ionizing electron–Co(CO)2(NO)(N2) collision in the gas phase that yields the Co(CO)2(NO) cation, a neutral N2 fragment and 2 free electrons by ωB97M-V//ωB97X-D3(BJ) (remark: not checked against measurements; spin-contaminated) → minimum energy thermochemically required for the reaction at 0 K 7.72 eV
NH3 at the mono-F-terminated Si(111) surface, one F per topmost Si, non-dissociative adsorption, θ = 0.87 nm⁻² by CCSD(T)-corrected RPA+rSE//r2SCAN+rVV10 (remark: not checked against measurements; an idealized termination) → energy of adsorption, negative when adsorption is favorable -0.33 eV
clean α-Al2O3(0001) surface, surface Al atom (bonded to 3 O, and to C of the adsorbate; 0.3 Å above the adsorbate-free surface's top heavy atom) beside intact adsorbed benzene, surface concentration Γ = 0.73 nm⁻² by HSE06 ΔSCF on r2SCAN+rVV10 geometries → EB(Al 2p3/2) − EB(substrate Al 2p3/2) -0.09 eV
gaseous Si(SH)3, name: tris(sulfanyl)silicon by binary-encounter-Bethe (BEB) theory on Hartree-Fock orbitals with an ωB97M-V threshold (remark: not checked against measurements) → 50 eV total electron ionisation (EI) cross-section 14.7 Å², 70 eV total electron ionisation (EI) cross-section 14.8 Å², 100 eV total electron ionisation (EI) cross-section 13.8 Å², 200 eV total electron ionisation (EI) cross-section 10.2 Å², 500 eV total electron ionisation (EI) cross-section 5.69 Å², 1000 eV total electron ionisation (EI) cross-section 3.37 Å²
gaseous SiClI3, name: chlorotriiodosilane by binary-encounter-Bethe (BEB) theory on Hartree-Fock orbitals with an ωB97M-V threshold (remark: not checked against measurements) → 70 eV total electron ionisation (EI) cross-section 20.2 Å², 100 eV total electron ionisation (EI) cross-section 18.6 Å², 200 eV total electron ionisation (EI) cross-section 13.7 Å², 500 eV total electron ionisation (EI) cross-section 7.52 Å², 1000 eV total electron ionisation (EI) cross-section 4.44 Å²
gaseous SbCl2(SH), name: dichloro(sulfanyl)antimony by PBE0-D3(BJ)//ωB97X-D3(BJ) (remark: not checked against measurements) → ionisation energy (vertical) 9.94 eV, adiabatic ionization energy 9.47 eV, EA (vertical) 0.47 eV, adiabatic electron affinity (AEA) 1.91 eV, anion VDE 3.19 eV
an extra Ru atom in amorphous Ta3N5, charge +1, Fermi level at mid-gap, mean over cells' lowest sites by r2SCAN+rVV10 on r2SCAN geometries (remark: not checked against measurements; a learned potential made the glass; charge or spin leaves the guest in some cells; the glass settled further in some cells) → E_sol (ref. bulk Ru) -0.16 eV, solution energy (atomic Ru reference) -6.83 eV
bare TiN(100), inhibitor layer of hexafluoroacetylacetone (enol) (bound by Hhfac → C5HO2F6* + ½ H2), 1.78 nm² cell, 0.6 molecules per nm² by r2SCAN+rVV10 → workfunction 3.55 eV